With r²SCAN+rVV10, we obtain for the reaction Si-N + NH3 → Si-NH2 + H-N of one molecule with one Si-N bond in amorphous hydrogenated silicon carbonitride (a-SiCN:H) containing 39 at.% hydrogen (Si₃₆N₂₂C₂₈H₅₄ model) (at one 1.79 Å bond picked for a low product, with the attacked Si bonded to 4 N, and the leaving N to 3 Si at angles of 112° and 127° to the bond) (remark: this method missed its lab check on reaction energies; the glass is a bond-switching model) a reaction Gibbs energy at 25 °C and 1 bar partial pressure of each gas of -0.64 eV, a reaction Gibbs energy at 400 °C and 1 bar partial pressure of each gas of -0.05 eV and a reaction Gibbs energy at 900 °C and 1 bar partial pressure of each gas of 0.69 eV.